Calculated properties

crystal  symmetry  system  theory  remark  result
ordered Hf₀.₅Zr₀.₅O₂  Pc  strontium–tantalum defect pair (Sr_Hf–Ta_Hf), an ordered alloy, in its lowest form at each charge  HSE  not checked against measurements  ΔV_rel (q = -1, EF = EV) 10.6 Å³; trace of the relaxation volume tensor for q = -1, EF at the CBM 8.9 Å³; slope of defect formation energy vs. (001) biaxial tensile strain, charge state -1, Fermi level at VBM -184 meV/%; formation energy change per unit tensile strain under [100] uniaxial stress, q = -1, EF at the valence band maximum -35 meV/%
non-crystalline In–Ga–Zn oxide with [In]:[Ga]:[Zn] = 5:1:6  -  Ga atom (bonded to 4 O at 1.84 to 1.85 Å), defect-free, quenched sample 7  r²SCAN  such values missed their lab check; a learned potential made the glass  ⁷¹Ga quadrupolar coupling constant C_Q 13.7 MHz; quadrupolar asymmetry 0.64
amorphous In-Zn oxide (In:Zn = 2:1)  -  Zn atom (bonded to 5 O; 3.58 Å from the defect) at interstitial H (charge -1; as H on metal; nearest metals In at 1.9 Å, In at 1.9 Å, In at 2.5 Å, In at 3.1 Å and In at 3.4 Å)  HSE06 on r2SCAN geometries  such values missed their lab check; a learned potential made the glass; the structure isn't a minimum in HSE06; usually not the lowest form at this charge; includes a lasting rearrangement of the glass  ⁶⁷Zn quadrupole coupling constant (C_Q) -17.7 MHz
second transition state of Si-Si bond rupture in Si(SiH₃)₂(OH)-SiH₃, modelling silicon, by OH⁻(aq)  -  6 further explicit waters, etchant at 1 mol/L, associative path; at this point: Si-Si breaks  ωB97M-V/SMD//B3LYP-D4  -  Wiberg bond index (WBI) for the Si-Si bond to the departing group 0.09; IAO partial charge of the central Si 1.02 e; net atomic charge of the leaving Si from IAO population analysis -0.28 e
N substituting for O near the a-Al₂O₃/a-InGaZn₄O₇ interface  -  6.4 Å into the amorphous InGaZn4O7 from interface 1, at a site bonded to 1 Ga + 1 In + 2 Zn  TASK  one site in one model; shallow levels aren't counted; a nearby site is lower; a lower state of another sort isn't counted; includes a wider rearrangement of the stack; a more oxidized form may be more stable  thermodynamically stable charge state with EF at the valence band maximum of amorphous InGaZn₄O₇ 5 e; stable charge state with the Fermi level at the conduction band minimum of a-InGaZn₄O₇ -1 e
H₃PO₄ cleavage of the Si-O bond in Si(CH₂OH)(OH)₂-OSiH₃, a cluster model of a low-k film or silane monolayer, in aqueous solution  -  3 further explicit waters, etchant at 1 mol/L, associative path  r2SCAN-D4/SMD//B3LYP-D4  this method missed its lab check; the change with temperature is unreliable  per-bond log10 TST rate (rate in s⁻¹) for 1 M etchant at T = 80 °C 2.8; per-bond log10 TST rate (rate in s⁻¹) for 1 M etchant at T = 160 °C 2.7
near-interface V_O–S defect in the a-Al₂O₃/β-Ga₂O₃(2̄01) stack  -  1.1 Å into the β-Ga2O3 from interface 1  HISS  one site in one model; the same calculation in HSE06 missed its lab check  ε(+2/0) above the β-Ga₂O₃ valence band maximum 2.46 eV
reaction Ir(EtCp)(cod)* → Ir(cod)* + (EtCp)* on Ir(211) precovered with 1.1 (EtCp) per nm²  -  1.82 nm² cell, cod: 1,5-cyclooctadiene  harmonic transition-state theory on optB88-vdW//rev-vdW-DF2  the same calculation in rev-vdW-DF2 missed its lab check on clean surfaces' barriers; the barrier may be far too high, as the path may not begin at the reactant's lowest pose; the layer rearranges into a higher form than its reference, and a lower one may exist; the search may have missed a lower arrangement of the layer; the path may rise further; any barrier to entering the layer is left out; only an estimate, as no saddle converged; may be too fast, as any rise to the separated fragments isn't counted  log10(reaction probability per collision from the gas) at 300 °C, site blocking by the layer ignored 0.0
orthorhombic-phase (100) Hf₀.₅Zr₀.₅O₂ on top of a-SiO₂  -  O atom (bonded to 2 Hf at 2.01 to 2.28 Å and 1 Zr at 2.09 Å; 3.2 Å from the defect's centre; 2.9 Å into the orthorhombic Hf0.5Zr0.5O2 from the interface) at an O vacancy (charge -2; 4.5 Å into the orthorhombic Hf0.5Zr0.5O2 from the interface) in a stack  r2SCAN ΔSCF on HSE06 geometries  atoms' shifts narrowly missed their lab check; one small model of the interface; the alloy is an ordered stand-in  O 1s core-level shift relative to the same atom in the defect-free structure -0.35 eV
amorphous SiO2 of ordinary density, built by bond switching  -  reaction Si-O + HBr → Si-Br + H-O of one molecule with one Si-O bond, at one 1.62 Å bond picked for a low transition state, with the attacked Si bonded to 4 O, and the leaving O to 2 Si at an angle of 122° to the bond, at the transition state  r2SCAN+rVV10  the glass is a bond-switching model; the attacked bond doesn't fully break  Bader atomic charge Q of the attacked silicon centre 3.21 e; Bader charge q(O) of the leaving atom -1.56 e; net Bader charge on the reacting molecule's Br -0.59 e; Bader charge on the transferred H atom 0.58 e
α-Al₂O₃(0001) (hydroxylated, bridging OH: 15.3 nm⁻²)  -  band of the symmetric Mo-Cl stretch of Cl bonded to Mo (mixed with the motion of the slab's own bonds; one mode per cell) at the reacting site before the step O-MoCl4* + H2O → O-MoCl3(OH)* + HCl (earlier: MoCl5 binds at O-H and loses Cl as HCl), 1.4 nm² cell  r2SCAN+rVV10  -  mean length of the bonds involved in the stretch 2.333 angstrom; Cartesian spring constant between the bonded atoms along the internuclear axis 9.8 eV/Å²
VF₄ + F⁻ channel of DEA to gaseous VF₅  -  -  CCSD(T)//ωB97X-D3(BJ)  not checked against measurements; some of this molecule's thresholds have a large triples correction; a structure keeps a stray imaginary mode  Eth (thermochemical, 0 K) -0.64 eV
HfO2  Pca21  vacancy of O, on the O site with 4 Hf neighbours at a mean 2.18 Å, net spin 0 μB at charge +2 and 1 μB at charge +1, in a metastable form at charge +1  HSE06 + one-dimensional multiphonon theory  from an extrapolated curve; other routes probably dominate; such values missed their lab check badly, and real capture can be far faster  direct nonradiative multiphonon electron capture cross section at T = 300 K, initial charge state +2 4.5e-15 cm²; direct nonradiative multiphonon electron capture cross section at T = 150 K, initial charge state +2 2.2e-15 cm²; direct multiphonon electron capture coefficient at 300 K for the defect in charge state +2 3.8e-08 cm³/s; thermal activation energy of σn near 300 K, electron capture at q = +2 0.03 eV
amorphous BN with sp² bonding  -  reaction B-N + HCl → B-Cl + H-N of one molecule with one B-N bond, at one 1.44 Å bond picked as typical, with the attacked B bonded to 3 N, and the leaving N to 3 B at angles of 110° and 119° to the bond, at the transition state  r2SCAN+rVV10  the glass is a bond-switching model; the highest of 2 saddles; a higher saddle may lie on the way  imaginary vibrational frequency with the remaining glass atoms frozen 545 cm-1; separation between the B under attack and the departing N 1.49 angstrom; B–Cl distance (attacked atom to the molecule's Cl) 3.03 angstrom; r(Cl_mol···H_transferred) 1.49 angstrom; N(leaving)–H(transferred) distance 1.40 angstrom
wurtzite gallium(III) nitride  -  lead substituting for gallium (Pb_Ga), charge -1  HSE06 (partly with r2SCAN force constants) + T-matrix  not checked against measurements; the defect's scattering is probably a little low; a charged defect's resonance can depend on the cell's size  first (lowest) phonon-scattering resonance frequency, from phase shifts, whether sharp or broad 2.1 THz
HCOOH(a) → HCO(a) + OH(a) on chlorine-precovered ruthenium (0001) at 5.9 Cl nm⁻²  -  1.02 nm² cell  optB88-vdW//rev-vdW-DF2  the same calculation in rev-vdW-DF2 missed its lab check on clean surfaces' barriers; the barrier may be too high, as the path starts above the reactants' lowest state  activation barrier relative to the adsorbed reactant 0.89 eV; reverse barrier height, Eb,rev, from products at infinite separation on the surface 0.78 eV; coverage-induced shift of the transition-state energy from its clean-surface value, both relative to the gas phase 0.56 eV
clean GaAs(110)  -  reaction H2S(g) → SH* + H* (dissociative adsorption; SH goes to the Ga atom and H to the As atom) at two top atoms that face each other across a trough (bare Ga and bare As), 1.35 nm² cell  r2SCAN+rVV10  not checked against measurements  E_ads of the unreacted molecule (negative = bound) -0.86 eV; reaction energy ΔE, separated reactants → product -0.68 eV
4H-SiC  P63mc  C on Si's site next to Ti on Si's site, 4H polytype, charge -1, spin 1/2, on the quasi-cubic site of Si and the quasi-cubic site of Si, about C1 symmetry, nucleus: C with 3 Si at 1.84 to 1.85 Å and 1 Ti at 2.10 Å, 2.1 Å from the atom with the most spin  r2SCAN on HSE06 geometries  in a test radical the isotropic part was over 25% off the all-electron value  isotropic ¹³C hyperfine coupling constant -8.10 MHz; dipolar ¹³C hyperfine coupling constant T (A∥ = a_iso + 2T) 0.65 MHz
interstitial molecular N₂ in amorphous indium zinc oxide (In:Zn = 1:5)  -  mean over sites beside voids  HSE  a learned potential made the glass; not checked against measurements; a lower hop is often missed; one hop doesn't show how mobile it is  smallest site-to-site hopping barrier of N₂ (one hop, charge 0) 1.55 eV
Pd at the Σ13 (431)[-111] symmetric tilt grain boundary in fcc Cu  -  substituting for Cu 1.3 Å from the boundary plane, one solute atom per 0.98 nm²  r²SCAN  this method missed its lab check  segregation energy ΔE_seg from a bulk Cu substitutional site (negative if bound) -0.10 eV
MgZnO2  Pmc21  W on Zn's site, an ordered alloy  HSE  spin-orbit coupling matters here, and is left out; less sure for a partly filled d or f shell; the host's gap may be too narrow  (+4/+3) transition level above the valence band 1.10 eV; (+4/+3) transition level below the conduction band 2.76 eV; (+3/+2) triple donor level above the valence band 2.02 eV; (+3/+2) triple donor level below the conduction band 1.85 eV
solid CrF₃  R-3c  etch reaction CrF3(s) + CH4(g) → CrF2(CH3)(g) + HF(g)  rev-vdW-DF2//r2SCAN+rVV10  only r2SCAN+rVV10 has a lab check's verdict  overall reaction energy per atom removed 4.19 eV
hexagonal lanthanum(III) oxide  -  germanium substituting for lanthanum (Ge_La), net spin 0 μB at charge +1 and 1 μB at charge 0  DD-r2SCAN  one charge is never the lowest (negative U)  (+1/0) donor level above the valence band 4.53 eV; donor ionization energy (+1/0) 1.51 eV
near-interface V_Ga, fully strained (pseudomorphic) Al₀.₅Ga₀.₅N on GaN(0001)  -  3.5 Å into the Al0.5Ga0.5N from interface 2, the N face, (000-1), of GaN against Al0.5Ga0.5N, at a site bonded to 4 N  HISS  one site in one model; the same calculation in HSE06 missed its lab check  disproportionation energy U_eff for 2 D^q → D^(q+1) + D^(q−1), q = -1 0.57 eV; disproportionation energy U_eff for 2 D^q → D^(q+1) + D^(q−1), q = -2 0.42 eV